{"formula": "Au5Ta", "sg": "No. 38", "case": "neutral Au vacancy defect (site 2 of 5), in the tantalum-rich limit, using a cell of 36 atoms", "xc": "HSE06 hybrid DFT", "remark": "doubtful: it includes the strain energy of another functional's geometry", "formation energy E_f [eV]": 1.2}
{"formula": "BiCaCu", "sg": "No. 186", "case": "Sb-on-Bi substitution, on 1 of 8 sublattice sites", "xc": "MACE-MPA-0 (machine-learned potential)", "energy of substitution [eV]": -0.6}
{"formula": "davemaoite (CaO3Si)", "sg": "No. 221", "case": "Pd-on-Ca substitution, x_Pd = 12.5%", "xc": "HSE06 hybrid DFT", "total spin moment ms of the cell [Bohr magnetons]": 2, "maximum local spin moment [Bohr magnetons]": 1.532}
{"formula": "Ag3Sc2", "sg": "No. 139", "case": "(110) facet, t_film = 7.4 Å", "xc": "r2SCAN meta-GGA", "computed band gap Eg [eV]": 0.0}
{"formula": "Ga3NP2", "sg": "No. 44", "xc": "GW (G₀W₀@r²SCAN)", "computed band gap Eg [eV]": 1.3}
{"formula": "ordered GeS1.5Te0.5", "case": "two-dimensional structure", "xc": "HSE12", "remark": "doubtful: this k-mesh is coarse for a metal", "WF [eV]": 5.3}
{"formula": "MnV6W", "sg": "No. 123", "xc": "r²SCAN+rVV10", "atomic volume [Å³ per atom]": 13}
{"formula": "AlMo", "sg": "No. 227", "case": "(001) facet, t_film = 9.3 Å", "xc": "DFT-LDA", "remark": "doubtful: it includes the strain energy of another functional's geometry", "specific surface energy [J m⁻²]": 2.6}
{"formula": "F3InV", "sg": "No. 221", "xc": "DFT (PBEsol)", "maximum local spin moment [Bohr magnetons]": 2.303}
{"formula": "Rb4OBr2", "sg": "I4/mmm", "case": "(100) surface, 13.5 Å film", "xc": "r2SCAN meta-GGA", "computed Eg^dir [eV]": 0.895}
{"formula": "N4YZr4", "sg": "No. 87", "case": "(001) facet, t_film = 6.8 Å", "xc": "HISS", "electronic DOS in a window of about ±0.2 eV centered on the Fermi energy [states/eV per atom]": 0.237}
{"formula": "D019 Co3Mo", "case": "Al-on-Mo substitution, x_Al = 25%", "xc": "PBEsol+DMFT", "largest paramagnetic-state d-shell local moment at long times [Bohr magnetons]": 0.300, "largest instantaneous d-shell moment m_inst [Bohr magnetons]": 1.772}